Within crystal optics for second-harmonic generation (r²SCAN's bands, shifted to HSE06's gap), Li4Sc2Si2O9 (space group P1) (wavelength: 1064) is found to have a SHG walk-off angle (best PM direction, 1064 nm fundamental) of 1.4 deg, a birefringence (λ = 1064 nm) of 0.051 and a shortest phase-matched second-harmonic wavelength of 311 nm.

SbB5As4O20 (space group I-4) (wavelength: 1064) was studied in crystal optics for second-harmonic generation (r²SCAN+rVV10's bands, shifted to HSE06's gap), where its SHG walk-off angle (best PM direction, 1064 nm fundamental) equals 0.5 deg, its birefringence (λ = 1064 nm) equals 0.022 and its shortest phase-matched second-harmonic wavelength equals 497 nm.

Within crystal optics for second-harmonic generation (r²SCAN's bands, shifted to HSE06's gap), Ca6La6O3(BO3)8 (space group P-62m) (wavelength: 1064) is found to have a SHG walk-off angle (best PM direction, 1064 nm fundamental) of 2.0 deg, a birefringence (λ = 1064 nm) of 0.062 and a shortest phase-matched second-harmonic wavelength of 308 nm.